SiN(CH3)2 adsorbed on Si-terminated ZrSi2(021) (axes c < a < b) / rev-vdW-DF2 / net adsorbate charge (Bader partitioning of the electron density): -0.09 e / adsorption-induced work function change at a coverage of one adsorbate per 0.92 nm²: -0.84 eV / highest unscaled harmonic adsorbate frequency ω_max: 2999 cm^-1
elemental tantalum (Ta) in Im-3m, H–vacancy complex, equilibrated vacancies, P_H2 = 1 bar, provided no compound phase forms / r2SCAN (remark: not checked against measurements) / log₁₀ solubility of H (H/host atomic ratio) at 100 °C: -33.1 / log₁₀ solubility of H (H/host atomic ratio) at 400 °C: -19.4 / log₁₀ solubility of H (H/host atomic ratio) at 800 °C: -13.0